HSE06 on r2SCAN geometries run on low-density a-InGaZnO4 (ρ = 5.53 g/cm³), O atom (bonded to 2 In, 1 Ga and 1 Zn at 1.85 to 2.47 Å), defect-free, quenched sample 3 (remark: such values missed their lab check; a learned potential made the glass) finished: quadrupole coupling C_Q of ¹⁷O = 5.24 MHz